| formula | system | method | remark | result |
|---|---|---|---|---|
| amorphous InGaZnO4 of low density (5.24 g/cm³) | Zn atom (bonded to 4 O at 1.92 to 2.04 Å), defect-free, quenched sample 6 | r²SCAN with semicore states | such values missed their lab check; a learned potential made the glass | ⁶⁷Zn C_Q -19.2 MHz |
| amorphous indium-zinc oxide (1:3 In:Zn) | Zn atom (bonded to 4 O; 3.29 Å from the defect) at an O vacancy (charge +2; the missing O was bonded to 4 In; nearest metals In at 2.2 Å, In at 2.5 Å, In at 2.6 Å, In at 2.6 Å and Zn at 2.9 Å) | HSE06 on r²SCAN geometries | such values missed their lab check; a learned potential made the glass | ⁶⁷Zn C_Q -10.5 MHz |
| amorphous indium-zinc oxide (1:5 In:Zn) | Zn atom (bonded to 4 O; 3.07 Å from the defect) at interstitial H (charge -1; as a hydroxyl; nearest metals Zn at 2.3 Å, Zn at 2.3 Å, Zn at 2.6 Å, Zn at 2.7 Å and Zn at 2.9 Å) | HSE06 on r²SCAN geometries | such values missed their lab check; a learned potential made the glass; it may ionize in a larger cell; metals trap two of the electrons, and in HSE06 such forms are almost never as stable as charge +1 | ⁶⁷Zn C_Q 21.6 MHz |
| amorphous In-Ga-Zn oxide (In:Ga:Zn = 1:3:6) | Zn atom (bonded to 3 O; to 4 O without the defect; 1.81 Å from the defect) at an O vacancy holding one H (charge -1; as H on metal; the missing O was bonded to 1 Ga and 2 Zn; nearest metals Ga at 1.5 Å, Zn at 1.7 Å, Zn at 1.8 Å, Zn at 2.7 Å and Ga at 3.3 Å) | r2SCAN | such values missed their lab check; a learned potential made the glass; metals trap two of the electrons, and in HSE06 such forms are almost never as stable as charge +1 | ⁶⁷Zn C_Q -33.8 MHz; asymmetry ηQ of the quadrupole coupling tensor 0.77 |